DFT (r2SCAN) gives cubic Ni$_2$ZnGa [Fm-3m] an occupation n_3d per Ni atom of 9.0, a barycentre of the filled part of the Ni 3d band referenced to the Fermi energy of -2.01 eV, an occupation n_3d per Zn atom of 9.9, a barycentre of the filled part of the Zn 3d band referenced to the Fermi energy of -7.67 eV, an occupation n_4s per Ga atom of 1.3 and a barycentre of the filled part of the Ga 4s band referenced to the Fermi energy of -7.74 eV.
r2SCAN+rVV10 predicts that monoclinic CuZrTe$_2$ [P2$_1$/m] has an occupation n_5p per Te atom of 4.5 and a barycentre of the filled part of the Te 5p band referenced to the Fermi energy of -3.52 eV.
r2SCAN+U predicts that beta-nickel pyroarsenate [C2/m] has an occupation n_2p per O atom of 5.1 and an O 2p-band center vs. VBM (occupied states) of -2.80 eV.
DFT (r2SCAN) gives tetragonal Ni$_3$CuBe$_2$ [P4/mmm] an occupation n_3d per Ni atom of 8.9, a barycentre of the filled part of the Ni 3d band referenced to the Fermi energy of -2.12 eV, an occupation n_3d per Cu atom of 9.7 and a barycentre of the filled part of the Cu 3d band referenced to the Fermi energy of -2.88 eV.